With GGA-PBEsol, we obtain for Rh₆Sc₂P [Fm3̄m] a magnetic moment of 0.00 μB per atom. Calculations on TaHf₇C₈ [Fm3̄m] with r²SCAN yield a magnetic moment of 0.00 μB per atom.